Calculated properties

Pd3Ni5 [P2/m], +2.25% shear strain between [100] and [010] / MACE-MPA-0 (machine-learned potential) / energy relative to the unstrained cell: 1.876 meV/atom / shear stress: 2.101 GPa
CuPt-ordered InGaAs2, (0001) in-plane biaxial strain of +4.5% / PBE / energy relative to the unstrained cell: 35.40 meV/atom / mean in-plane stress, positive in tension: 4.318 GPa
O2 Ti1 [P3121], under uniaxial strain of +0.75% in the [0001] direction / Buckingham (force field) / energy relative to the unstrained cell: 0.086 meV/atom / uniaxial stress, positive in tension: 0.175 GPa
Al1 Ga3 N4 [P3m1], under uniaxial strain of -1% in the [0001] direction / PBEsol / energy relative to the unstrained cell: 1.283 meV/atom / uniaxial stress, positive in tension: -3.253 GPa
H3 Li2 Na1 [P-3m1], under uniaxial strain of -1% in the [11-20] direction / MACE-MPA-0 (machine-learned potential) / energy relative to the unstrained cell: 0.227 meV/atom / uniaxial stress, positive in tension: -0.726 GPa
Ti2 W1 [I4/mmm], (001) in-plane biaxial strain of -0.75% / EAM (force field) (remark: doubtful: it relaxed to a cell whose proportions differ from the given one's by over 8%) / energy relative to the unstrained cell: 0.773 meV/atom / mean in-plane stress, positive in tension: -0.918 GPa
Cl1 Cs1 I1 Rb1 [P4mm], (001) in-plane biaxial strain of -1.2% / PBEsol / energy relative to the unstrained cell: 1.412 meV/atom / mean in-plane stress, positive in tension: -0.385 GPa
In5 Sn1 [R32], (0001) in-plane biaxial strain of -1% / SevenNet-l3i5 (machine-learned potential) (remark: doubtful: it relaxed to a cell whose proportions differ from the given one's by over 8%) / energy relative to the unstrained cell: 0.702 meV/atom / mean in-plane stress, positive in tension: -0.442 GPa
F1 Li2 [P-3m1], under uniaxial strain of -1.6% in the [11-20] direction / PBEsol / energy relative to the unstrained cell: 0.950 meV/atom / uniaxial stress, positive in tension: -1.193 GPa
Ba3 In2 O6 [I4/mmm], (100) plane strained biaxially by -2.4%, remaining dimensions unchanged / CHGNet 0.3.0+D3(BJ) (machine-learned potential) / energy relative to the unstrained cell: 12.43 meV/atom / mean in-plane stress, positive in tension: -5.156 GPa
Br2 Cl1 Cs1 Pb1 [P4/mmm], (100) in-plane biaxial strain of -1.6% / SevenNet-0+D3(BJ) (machine-learned potential) / energy relative to the unstrained cell: 3.684 meV/atom / mean in-plane stress, positive in tension: -0.957 GPa
Al1 Ga7 N8 [P3m1], (0001) plane strained biaxially by +2%, remaining dimensions unchanged / GFN1-xTB (tight binding) / energy relative to the unstrained cell: 7.315 meV/atom / mean in-plane stress, positive in tension: 4.269 GPa